DFT results

Compound  Case  Theory  Remark  Base-10 logarithm of the oxidized-W-to-SiO2 uptake rate ratio at 150 °C  Base-10 logarithm of the oxidized-W-to-SiO2 uptake rate ratio at 250 °C  Base-10 logarithm of the oxidized-W-to-SiO2 uptake rate ratio at 350 °C
amorphous WO3 with 4.1 OH per nm² (a model of tungsten's native oxide) versus amorphous SiO2 with 4.1 OH per nm²  initial uptake of tetraisopropoxohafnium with no inhibitor, precursor at 10 Pa  transition-state theory on rev-vdW-DF2//r²SCAN+rVV10 (no better than guessing on published processes)  this method missed its lab check on sticking probabilities; first steps on ideal surfaces, not a film's selectivity; one patch of a glass that a learned potential made; the slab has a lower form; this approach missed its lab check on selectivity; uptake on oxidised W may be too high  0.0  0.0  0.2